First-principles data

Within r2SCAN, rhombohedral Ga₃Rh₄Zr in R3̄m is found to have a formation enthalpy of -0.8 eV/atom.
rhombohedral Al₁₂Mg₁₆Zr in R3m was studied in r2SCAN, where its d_NN(Al–Al) equals 2.65 Å, its shortest Mg–Al distance equals 2.82 Å, its d_NN(Mg–Mg) equals 3.01 Å and its shortest Mg–Zr distance equals 3.02 Å.
monoclinic Ca₄Ni₅O₁₈Te₃ in C2/c was studied in r2SCAN+U, where its formation enthalpy equals -1.8 eV/atom.
Within r2SCAN, hexagonal Ge₃HfO₉Rb₂ in P6₃/m is found to have a calculated band gap of 4.4 eV.
Within r2SCAN, orthorhombic Al₂Au₇Zn₂ in Imm2 is found to have a gold 5d occupation number per atom of 9.7, a centre of gravity of the occupied Au 5d states with respect to the Fermi energy of -5.14 eV, a zinc 3d occupation number per atom of 10, a centre of gravity of the occupied Zn 3d states with respect to the Fermi energy of -7.88 eV, an aluminum 3p occupation number per atom of 2.7 and a centre of gravity of the occupied Al 3p states with respect to the Fermi energy of -4.55 eV.
monoclinic Cl₈H₂NaSb in C2/m was studied in r2SCAN+rVV10, where its atomic volume equals 24 Å³/atom.
orthorhombic C₄H₄CuO₆ in P2₁2₁2 was studied in r2SCAN+rVV10, where its formation enthalpy equals -0.8 eV/atom.
orthorhombic CaNi₂O₄ in Pbcm was studied in r2SCAN+U, where its magnetic moment at the Ni site equals 1.04 μB.
Within r2SCAN, monoclinic LaScSe₄Y₂ in P2/m is found to have a shortest Y–Se distance of 2.82 Å, a shortest Sc–Se distance of 2.84 Å and a shortest La–Se distance of 2.96 Å.
trigonal AlIrO₆Sn in P3̄1c was studied in r2SCAN, where its splitting between the top valence band and the next same-spin band equals 0.40 eV.
Within r2SCAN+rVV10, hexagonal GeSb2Te4 in R-3m is found to have an electron effective mass in the ab plane of 0.11 m0 and a m_e*[001] of 0.42 m0.
Within r2SCAN, rhombohedral Co₆V₇ in R3̄m is found to have an atomic volume of 12 Å³/atom.
orthorhombic B₄MgSc in Immm was studied in r2SCAN, where its ω_p equals 3.50 eV, its rms electron group velocity at E_F equals 5.17 ×10⁵ m/s, its bulk resistivity × electron mean free path equals 23.6 ×10⁻¹⁶ Ω m², its smallest intraband plasma frequency equals 2.54 eV, its ħω_p (max) equals 4.72 eV and its ρ × λ (best axis) equals 13.9 ×10⁻¹⁶ Ω m².
orthorhombic Ca₂SnZn₅ in Cmcm was studied in r2SCAN, where its ω_p equals 3.84 eV, its rms electron group velocity at E_F equals 4.93 ×10⁵ m/s, its bulk resistivity × electron mean free path equals 17.5 ×10⁻¹⁶ Ω m², its smallest intraband plasma frequency equals 3.31 eV, its ħω_p (max) equals 4.14 eV and its ρ × λ (best axis) equals 15.6 ×10⁻¹⁶ Ω m².
Within r2SCAN, Sc2MgZn3 in P-3m1 is found to have a R(450 nm) of 48 %, a R(550 nm) of 49 %, a R(633 nm) of 48 % and a R(650 nm) of 48 %.
Within r2SCAN, tetragonal GaPt₂Sc in I4/mmm is found to have a formation enthalpy of -1.0 eV/atom.